Task: estimate the PBEsol result for manganous chloride [C2/m].
Answer: highest spin magnetic moment among all atomic sites 4.301 Bohr magnetons

Q: What does PBE+U give for Sn₂EuGe₃ [Pbcm]?
A: The highest spin magnetic moment among all atomic sites is 6.750 Bohr magnetons.